monoclinic PdPtS2Se2 in No. 7, two-dimensional crystal, 1 monolayer | rev-vdW-DF2 | E_form: -0.2 eV per atom
A15 GeNb3 in No. 223 | GGA-PBEsol | E_form: -0.3 eV per atom
monoclinic C2Hf3N6Zr5 in No. 6 | r²SCAN | E_form: -1.8 eV per atom
monoclinic Pt2S3Se5Sn2 in No. 6, two-dimensional crystal, 1 monolayer | rVV10 | E_form: -0.3 eV per atom
tetragonal GeMoSi in No. 107 | MACE-MPA-0 (machine-learned potential) | E_form: -0.3 eV per atom
cubic Rh3Ru in No. 221 | GGA-PBEsol | E_form: 0.0 eV per atom
trigonal HfSTe in No. 156 | PET-OMat-S (machine-learned potential) (remark: doubtful: it includes the strain energy of another functional's geometry) | E_form: -1.2 eV per atom
chalcopyrite AgGaSe2 in I-42d | SevenNet-0 (machine-learned potential) | E_form: -0.5 eV per atom [observed: formation enthalpy -239.4 kJ/mol (298 K, EMF)]
cubic Cr4MnO8V in No. 216 | GGA-PBEsol (remark: not the ground state) | E_form: -1.9 eV per atom
monoclinic GeO8Si2Sn in No. 5 | GGA-PBEsol | E_form: -2.2 eV per atom
trigonal CNNbV in No. 156 | AM05 (remark: doubtful: it includes the strain energy of another functional's geometry) | E_form: -0.8 eV per atom
orthorhombic CN2Nb3 in No. 38 | PW91 (remark: doubtful: it includes the strain energy of another functional's geometry) | E_form: -0.9 eV per atom
trigonal B2S2Te in No. 164 | PBE+D3(BJ) | E_form: 0.0 eV per atom
SnGe2O6 in C2 | GGA-PBE | E_form: -1.5 eV per atom
orthorhombic Hf2N5NbTi2 in No. 44 | GGA-PBE (remark: doubtful: it includes the strain energy of another functional's geometry) | E_form: -1.6 eV per atom
monoclinic AsGa3In2Sb4 in No. 8 | r2SCAN+rVV10 (remark: doubtful: it includes the strain energy of another functional's geometry) | E_form: -0.2 eV per atom
monoclinic S4SiSn2 in No. 14 | LDA (remark: doubtful: it includes the strain energy of another functional's geometry) | E_form: -0.8 eV per atom
rhombohedral S3Se2Zn5 in No. 160 | LDA (remark: doubtful: it includes the strain energy of another functional's geometry) | E_form: -0.8 eV per atom
MoP in P-6m2 | LDA (remark: doubtful: it includes the strain energy of another functional's geometry) | E_form: -0.7 eV per atom
monoclinic GeSi10Sn in No. 8 | PET-OMAD-S (machine-learned potential) | E_form: 0.0 eV per atom
monoclinic Cl2InTe2Y in No. 7 | PET-OMat-S+D3(BJ) (machine-learned potential) | E_form: -1.4 eV per atom
monoclinic Al5AsIn2P5Sb in No. 8 | LDA (remark: doubtful: it includes the strain energy of another functional's geometry) | E_form: -0.4 eV per atom
In2AsSb in P3m1 | PBE+D3(BJ) (remark: doubtful: it includes the strain energy of another functional's geometry) | E_form: -0.1 eV per atom
monoclinic O4TiZr in No. 12 | SevenNet-0 (machine-learned potential) | E_form: -3.2 eV per atom [observed: O4TiZr (Pbcn): formation enthalpy -2024.1 kJ/mol (298 K)]
Hf2ZrS4Te2 in C2/m | PET-OMAD-S+D3(BJ) (machine-learned potential) | E_form: -1.4 eV per atom
monoclinic Al3GaInSb5 in No. 8 | r²SCAN | E_form: -0.2 eV per atom
orthorhombic BaO6Sc2Zr in No. 26 | GGA-PBE (remark: doubtful: it includes the strain energy of another functional's geometry) | E_form: -3.3 eV per atom
monoclinic Se4TaW in No. 12, two-dimensional crystal, 1 monolayer | PBE+D3(BJ) | E_form: -0.5 eV per atom
rhombohedral Hf3N5Zr2 in No. 166 | rev-vdW-DF2 (remark: doubtful: it includes the strain energy of another functional's geometry) | E_form: -2.1 eV per atom
trigonal SeTeZn2 in No. 156 | SCAN (remark: doubtful: it includes the strain energy of another functional's geometry) | E_form: -0.6 eV per atom
monoclinic AsO10PTa2 in No. 5 | r²SCAN | E_form: -2.5 eV per atom
VBr3, sheet | WC (remark: doubtful: it includes the strain energy of another functional's geometry) | E_form: -1.0 eV per atom